Computed values

Cu2AlGaO4 (P-3m1)
functional: GGA-PBEsol
average volume per atom: 10.4 Å³ per atom

WVB₂ (Pmm2), fixed WVC₂ cell
functional: GGA-PBE
near-Fermi-level density of states (DOS, window half-width ≈ 0.2 eV): 0.875 states/eV per atom
average v_F: 2.747 10⁵ m/s

LiPd2FeO4 (C2/m), +3% biaxial strain in the (010) plane
functional: GGA-PBEsol
total magnetic moment per atom: 0.27 μB per atom

alpha-aluminium orthophosphate, external pressure of 10 GPa
functional: r2SCAN meta-GGA
calculated lowest direct band-gap energy E_dir: 6.981 eV